According to r2SCAN+SOC, Cd substituting for Al (next to 6 Al, 2 Pt and 6 Rh) in Rh5PtAl6 [C2/m] (1 in 18) has a substitution energy of 1.96 eV.
At the DFT (r2SCAN) level, monoclinic K3GeSe3 [No. 12] shows a lattice parameter along the a axis of 9.079 Å, a cell length b of 12.92 Å and a c-axis lattice parameter of 8.477 Å.